{"compound": "BaCo2Ge2(001) slab", "space_group": "I4/mmm, no. 139", "method": "DFT-r2SCAN", "vacuum work function [eV]": 1.32}
{"compound": "ScZrN", "space_group": "P-6m2", "method": "r²SCAN+rVV10", "elastic shear modulus [GPa]": 69, "tensile modulus [GPa]": 176}
{"compound": "LiNbTe2", "space_group": "P63/mmc, no. 194", "method": "DFT-r2SCAN", "ΔHf [eV per atom]": -0.77}
{"compound": "V2WC3", "space_group": "P63/mmc", "method": "DFT-PBEsol", "V/N [Å^3/atom]": 9.4}
{"compound": "Ca2P5Th4", "space_group": "P-3m1, no. 164", "method": "DFT-r2SCAN", "spectral width of the hyperbolic region [eV]": 0.00, "chroma C*": 7, "CIE L*": 55, "a* (+ red, − green)": -1, "b* (yellowness/blueness)": -7, "minimum ħω_p over polarizations [eV]": 1.37}
{"compound": "Cu3Li2Na3O12Ti4", "space_group": "C2/m, no. 12", "method": "r²SCAN+U", "elastic shear modulus [GPa]": 52, "tensile modulus [GPa]": 136}
{"compound": "zincblende cadmium telluride", "system": "temperature: 300", "experiment": "thermal conductivity = 0.06 W/(cm K) (298 K, approximate value)", "method": "Boltzmann equation in r²SCAN+rVV10", "direction-averaged lattice contribution to the thermal conductivity at room temperature from Boltzmann transport theory at the r2SCAN level [W/m·K]": 5.60, "κ_lat along the lowest-conductivity axis (T = 300 K, BTE, r²SCAN) [W/m·K]": 5.60, "ratio of largest to smallest principal lattice thermal conductivity at room temperature from the phonon Boltzmann equation at the r²SCAN level": 1.00, "mean relative phonon linewidth at room temperature (dispersion-corrected r2SCAN) [%]": 2.7, "relative coherence contribution to the lattice thermal conductivity at room temperature (BTE, r2SCAN) [%]": 1.59}
{"compound": "OS3Si2", "space_group": "P-31m, no. 162", "method": "HSE06+D3", "V/N [Å^3/atom]": 20.3}
{"compound": "C2NiPr", "space_group": "Amm2, no. 38", "method": "DFT-r2SCAN", "compression modulus [GPa]": 149}
{"compound": "AlCuHg2Te4", "space_group": "I-42m, no. 121", "system": "temperature: 300", "method": "Boltzmann equation in r²SCAN", "direction-averaged lattice contribution to the thermal conductivity at room temperature from Boltzmann transport theory at the r2SCAN level [W/m·K]": 1.51, "κ_lat along the lowest-conductivity axis (T = 300 K, BTE, r²SCAN) [W/m·K]": 1.06, "ratio of largest to smallest principal lattice thermal conductivity at room temperature from the phonon Boltzmann equation at the r²SCAN level": 1.64, "mean relative phonon linewidth at room temperature (BTE, r2SCAN) [%]": 3.99, "relative coherence contribution to the lattice thermal conductivity at room temperature (BTE, r2SCAN) [%]": 5.61}
{"compound": "C4CoLiSc2", "space_group": "Immm, no. 71", "method": "DFT-PBEsol", "theoretical density [g/cm3]": 4.10, "signed distance to the hull of all other phases (positive above) [meV per atom]": 120, "DOS at EF [per eV per atom]": 0.41}
{"compound": "C4Ti3W", "space_group": "C2/m, no. 12", "method": "DFT-PBEsol", "net magnetic moment μ [μB per atom]": 0.00}
{"compound": "CrCs2F6K(100) slab", "space_group": "Fm-3m, no. 225", "method": "DFT-r2SCAN", "surface energy γ [J/m^2]": 0.44}
{"compound": "V2W2O11", "space_group": "C2/m", "method": "r²SCAN+U", "high-frequency dielectric constant ε∞": 5.38, "wavenumber of the softest optical phonon [cm^-1]": 11, "highest optical phonon frequency for q → 0 including the nonanalytic term [cm^-1]": 1068, "greatest of the three principal refractive indices": 2.49, "largest principal component of the Born dynamical charge on vanadium [e]": 6.84}
{"compound": "monoclinic Ga2S3", "space_group": "Cc", "experiment": "optical gap = 3.44 eV (α, monoclinic)", "method": "r²SCAN+rVV10", "calculated band-gap energy [eV]": 2.33}
{"compound": "Al2Ga2InSb5", "space_group": "C2, no. 5", "method": "DD-RSH-CAM with spin-orbit coupling", "calculated band-gap energy [eV]": 1.18}
{"compound": "BiITe4", "space_group": "P3m1, no. 156", "system": "temperature: 600, bands: hse06, carriers: holes, doping: 19", "method": "strained cells' levels (r²SCAN, without spin-orbit coupling)", "DP constant for holes [eV]": 2.4}
{"compound": "Ca3S2SeTe2Y2", "space_group": "R3m, no. 160", "system": "wavelength: 633, thickness: 10", "method": "DFT-r2SCAN", "R(633 nm) [%]": 17, "plasmonic FOM (−Re ε/Im ε) at 633 nm": 0.00, "CIE L*": 48, "a* (+ red, − green)": 7, "b* (yellowness/blueness)": -3, "chroma C*": 7}
{"compound": "Cd2Cs4GeSiTe8", "space_group": "Cc, no. 9", "method": "r²SCAN+rVV10", "V/N [Å^3/atom]": 40.8}
{"compound": "Ir2LaSn2", "space_group": "P4/nmm, no. 129", "method": "DFT-r2SCAN", "ΔHf [eV per atom]": -0.68}
{"compound": "S7W2", "space_group": "P3m1, no. 156", "method": "r²SCAN with independent particles and HSE06's gap", "spread in the absorption edge across light polarizations [eV]": 0.36, "high-frequency dielectric constant ε∞ in the independent-particle approximation": 9.21, "photovoltaic efficiency limit for an absorber thickness of 500 nm [%]": 9.1, "α(589 nm) [per μm]": 0.06}
{"compound": "AgAl2P5", "space_group": "I-42m", "method": "HSE06+D3", "calculated minimum direct band gap [eV]": 1.86, "calculated band gap including spin-orbit coupling [eV]": 1.53, "theoretical density [g/cm3]": 3.44, "signed distance to the hull of all other phases (positive above) [meV per atom]": 77}
{"compound": "Ba3GaAl5Si2O16", "space_group": "P1", "method": "DFT-r2SCAN", "ΔHf [eV per atom]": -3.15}
{"compound": "AsCu6Se", "space_group": "P4mm, no. 99", "method": "r²SCAN+D4", "theoretical density [g/cm3]": 7.56, "signed distance to the hull of all other phases (positive above) [meV per atom]": 112, "DOS at EF [per eV per atom]": 0.43}
{"compound": "B6Mg2Nb", "space_group": "P6/mmm, no. 191", "system": "spin-orbit: if heavy", "method": "isotropic Eliashberg theory in r²SCAN", "superconducting Tc within the isotropic approximation to Eliashberg theory [K]": 0.5}
{"compound": "Be3CrN4", "space_group": "P-43m, no. 215", "method": "DFT-r2SCAN", "theoretical density [g/cm3]": 3.44, "signed distance to the hull of all other phases (positive above) [meV per atom]": 141, "cohesive energy [eV per atom]": 5.09}
{"compound": "(C2H6)(CH4)(HCl)2(PBrF2)", "space_group": "P1", "system": "(001) surface", "method": "r²SCAN+rVV10", "surface energy γ [J/m^2]": 0.07}
{"compound": "CrPt2", "space_group": "Immm, no. 71", "method": "DFT-r2SCAN", "V/N [Å^3/atom]": 14.7}
{"compound": "Al2CoIrRu2Ti2(01-18) slab", "space_group": "R3m, no. 160", "system": "spin polarization neglected", "method": "DFT-PBEsol", "surface energy γ [J/m^2]": 2.79}
{"compound": "Nd3Ni2O9Ta", "space_group": "P21/c, no. 14", "method": "r²SCAN+U", "ΔHf [eV per atom]": -3.03}
{"compound": "YBiB15C11N15H26Te3", "space_group": "P1", "method": "DFT-HSE06", "calculated minimum direct band gap [eV]": 1.80}
{"compound": "yttrium(III) telluride (Y2Te3)", "space_group": "Pnma, no. 62", "system": "spin polarization neglected", "method": "vdW-DF3-opt2", "theoretical density [g/cm3]": 6.25, "DOS at EF [per eV per atom]": 0.014}